Calculated properties

Within HSE06, the point defect F_As in gallium(III) arsenide (GaAs) (charge +1, spin 1/2, about Cs symmetry, nucleus: As with 4 Ga at 2.45 Å, 6.19 Å from the atom with the most spin, mean of 2 alike) (remark: this charge is never the stable one; rough, as it's sensitive to the k-mesh) is found to have a quadrupole coupling eQVzz/h of ⁷⁵As of -3.28 MHz and a field-gradient asymmetry η of 0.56.